{"formula": "TiTaSe₄", "sg": "#10", "xc": "optB86b-vdW", "density [g/cm³]": 6.93, "energy above competing phases [meV/atom]": 2, "states at Fermi level [per eV per atom]": 0.43}